DFT results

According to ωB97M-V/C-PCM//B3LYP-D4, the aqueous cleavage of the Sn-O bond of Sn(OH)3-OZn(OH)(H2O)2 (a cluster model of an oxide of In, Ga, Zn or Sn, such as IGZO or ITO) by oxalic acid (pathway with the entering group first bound to the metal, at 1 M etchant with 3 more explicit waters) (remark: this method missed its lab check; the change with temperature is unreliable; the metal has fewer neighbors than in many solids, so may react far more easily than its film; the metal may hold too few waters; ωB97M-V's barriers on metals are below measured ones; forms with a further bridge, which can be much lower, were left out) has a common logarithm of the transition-state theory (TST) rate per bond per second in 1 molar etchant at 80 °C of 0.2.